Computed values

Compound & Space group & Case & Theory & Mean outward shift of the defect site's first shell of neighbours [Å] & Largest shift of a host atom [Å] \\
\hline
YPdZnGe2 & I-4m2 & neutral germanium-on-palladium antisite defect, calculated in a cell of 25 atoms & DFT (r2SCAN) & 0.024 & 0.108 \\
Sc3Hf2ZrN6 & C2/m & neutral scandium-on-hafnium antisite defect, calculated in a cell of 36 atoms & DFT (r2SCAN) & 0.018 & 0.021 \\
Y4Ge7 & P2_1 & neutral germanium-site vacancy (site 4 of 4), calculated in a cell of 44 atoms & DFT (r2SCAN) & -0.882 & 1.949 \\
Sn7Ge5Si4 & P1 & neutral silicon-site vacancy (next to 1 Si and 3 Sn), calculated in a cell of 32 atoms & DFT (PBEsol) & -0.404 & 1.099 \\
demicheleite-(I) (bismuth thioiodide) & - & neutral bismuth-site vacancy, calculated in a cell of 24 atoms & r2SCAN+D3(BJ) & -1.002 & 2.252 \\
Ta13Nb3 & Amm2 & neutral Nb vacancy (next to 2 Nb and 6 Ta), 32-atom cell & DFT (r2SCAN) & -0.154 & 0.166 \\
CdHg6ZnSe8 & P-42m & neutral mercury-on-selenium antisite defect (next to 3 Hg and 1 Zn), calculated in a cell of 32 atoms & DFT (r2SCAN) & 0.035 & 1.296 \\
CuPbF6 & P-1 & neutral lead-site vacancy, calculated in a cell of 32 atoms & DFT (PBEsol) & 0.237 & 0.303 \\
WMo3S4Se2Te2 & P3m1 & neutral molybdenum-site vacancy (next to 6 Te), calculated in a cell of 36 atoms & r2SCAN+D3(BJ) & -0.078 & 0.111 \\
Pb3TeO4I2 & C2 & neutral oxygen-site vacancy, calculated in a cell of 30 atoms & DFT (r2SCAN) & -0.148 & 0.364 \\
Cu3AsS4 & P-43m & neutral sulfur-site vacancy, calculated in a cell of 32 atoms & DFT (r2SCAN) & 0.392 & 0.596 \\
Sr3Mg2Au4Ga2 & P-3m1 & neutral strontium-site vacancy (next to 6 Au, 3 Ga and 3 Mg), calculated in a cell of 44 atoms & DFT (r2SCAN) & -0.510 & 1.721 \\
NbPt12Zn3 & P4/mmm & neutral platinum-on-zinc antisite defect (site 2 of 2), calculated in a cell of 32 atoms & DFT (r2SCAN) & 0.021 & 0.040 \\
Pd6Au5In & Immm & neutral Pd vacancy (next to 6 Au, 2 In and 4 Pd), 36-atom cell & DFT (r2SCAN) & -0.048 & 0.089 \\
Zr4InC2Se & P-6m2 & neutral indium-on-selenium antisite defect, calculated in a cell of 32 atoms & DFT (r2SCAN) & 0.101 & 0.110 \\
stannite copper zinc silicon selenide & - & neutral silicon-site vacancy, calculated in a cell of 32 atoms & DFT (r2SCAN) & -0.114 & 0.247 \\